Calculated properties

## Mg4ZrAg5 (space group P4/mmm)
r²SCAN results
remark: metallic, and in good metals electrons carry most of the heat
bulk over shear modulus: 2.52
longitudinal sound speed: 4.24 km/s
transverse sound speed: 2.16 km/s
mean sound speed: 2.42 km/s
Debye temperature: 273 K
minimum lattice thermal conductivity: 0.68 W/(m K)